First-principles data

K2CuAs [Cmcm, #63], Ni replacing Cu (NiCu) by the study of a defect (r2SCAN, against HSE06's band edges) -> defect's formation energy in mid-gap, under the growth that favours it 0.36 eV
LuIn3 [Pm-3m, #221] by DFT-r2SCAN -> density 9.09 g/cm³, energy above competing phases -66 meV/atom, cohesive energy 3.30 eV/atom, states at Fermi level 0.48 per eV per atom